Calculated properties

TiO2(001) (anatase, hydroxylated, terminal OH at 4.7 nm⁻²), surface Ti atom (bonded to 4 O, and to O of the adsorbate; 1.5 Å below the adsorbate-free surface's top heavy atom) beside the adsorbed product of the step OH* + AcOH → OAc* + H2O, adsorbed at a surface density of 0.78 × 10¹⁴ per cm² by r2SCAN on r2SCAN+rVV10 geometries (remark: the real surface's full reconstruction is left out; the product may have lower forms) -> net Bader charge of the titanium atom in the ground state 2.29 e, Bader charge on core-ionised Ti, counting the hole's positive charge 2.08 e
bare TiN(100), surface Ti atom (bonded to 5 N, and to C of the adsorbate; 0.2 Å above the adsorbate-free surface's top heavy atom) beside the adsorbed product of the step InMe3 → InMe2* + Me*, coverage 0.86 per nm² by r2SCAN on r2SCAN+rVV10 geometries (remark: the product may have lower forms) -> net Bader charge of the titanium atom in the ground state 1.94 e, Bader charge on core-ionised Ti, counting the hole's positive charge 1.56 e